the gas-phase ion-pair formation e⁻ + In(Me-amd) → In⁺ + Me-amd⁻ + e⁻, Me-amd: N,N'-dimethylacetamidinato by ωB97M-V//ωB97X-D3(BJ) (remark: not checked against measurements) → thermochemical onset at 0 K 7.29 eV
AlN(0001), with NH2 on three in four of the top Al atoms and NH3 on the rest, Hf atom (bonded to 4 Cl, and to 3 N of the surface) of intact adsorbed HfCl4, coverage 1.00 per nm² by r²SCAN+rVV10 (remark: the slab has an unscreened polarization field) → min. Hf-Cl bond distance 2.48 angstrom, d$_{max}$(Hf–Cl) 2.51 angstrom, distance from Hf to the nearest surface N atom 2.29 angstrom, Hf-N bond length to surface (max) 2.44 angstrom, height h above the top non-H atom of the adsorbate-free slab 1.6 angstrom